## W on Ta(100) in pseudomorphic registry, 1 monolayer
r²SCAN+rVV10 results
E_vac − E_F: 4.11 eV
shortest interfacial bond length to substrate Ta: 2.65 Å
Bader partial charge per atom in the first layer: -0.61 e
top-layer spin magnetic moment per atom (Hirshfeld, absolute value): 0.00 μ_B
E_d − E_F of the surface layer: 0.25 eV

## Σ21 (111) twist grain boundary in fcc Rh
r²SCAN + Landauer transport results
remark: this method missed its lab check
AR: 0.281 fΩ m²
mean electron reflection probability: 38.4 %
Landauer conductance per unit area: 1.364 ×10¹⁵ S/m²

## A15 Mo3Al in Pm-3n, r2SCAN structure
r²SCAN+SOC + Boltzmann transport with a constant mean free path results
remark: the same calculation in r2SCAN missed its lab check; the mean Hall coefficient's sign depends on the scattering that is assumed
initial slope dρ_H/dB of the ordinary Hall resistivity at 295 K (negative if electron-like): -1.80 ×10⁻¹⁰ m³/C

## zircon-type HfSiO4, defect pair of an interstitial H atom and an interstitial H atom (H_i–H_i), charge 0, atom: O with 1 Si at 1.62 Å and 2 Hf at 2.21 to 2.28 Å, 1.9 Å from the defect
r²SCAN ΔSCF results
remark: such values missed their lab check
O 1s core-level binding energy shift from the defect-free crystal: -0.39 eV
O 1s BE shift due to initial-state effects, relative to the perfect lattice: -0.34 eV
final-state contribution to the O 1s core-level shift relative to the perfect crystal: -0.05 eV

## amorphous SiO2 with 4.1 OH per nm², reaction O-H* + HfCl4 → O-HfCl3* + HCl at a full inhibitor layer of tris(dimethylamino)(methyl)silane (bound by SiMe(NMe2)3 + H* → SiC5H15N2* + C2H7N; 1.4 per nm²), less one molecule per cell,, 1.45 nm² cell
r²SCAN+rVV10 results
remark: one patch of a glass that a learned potential made; the slab has a lower form
transition-state H–Cl distance (reacting atoms): 1.44 Å
transition-state Hf–O distance (reacting atoms): 2.09 Å
transition-state O–H distance (reacting atoms): 1.39 Å
transition-state Hf–Cl distance (reacting atoms): 2.79 Å

## Mo(cyclo[CCHCHCHCH])Cp adsorbed on Si-terminated Mo3Si(110)
rev-vdW-DF2 results
d(Mo_ads–Si_surf), shortest: 2.49 Å
minimum Mo-Mo bond length between adsorbate and surface: 2.88 Å
d(C_ads–Mo_surf), shortest: 2.35 Å
d(C_ads–Si_surf), shortest: 2.00 Å
largest Mo-C bond length inside the adsorbate: 2.37 Å
max. C-C bond length (adsorbate): 1.50 Å

## gas-phase reaction CHCCHCHCCH → CHCCHCHCC + H
ωB97M-V//PBE0-D3(BJ) results
remark: not checked against measurements
Δ_rH(298 K): 525.7 kJ mol⁻¹

## Al(CH3)* → Al* + CH3* on Ru(10-15)
harmonic transition-state theory on optB88-vdW//rev-vdW-DF2 results
remark: the same calculation in rev-vdW-DF2 missed its lab check on barriers
log10(k_f/s⁻¹) at 200 °C: 9.8
log10(k_f/s⁻¹) at 300 °C: 10.1
log10(k_f/s⁻¹) at 400 °C: 10.4
log10 of the site-normalized backward rate constant in s⁻¹ at unit coverages, 300 °C: 8.5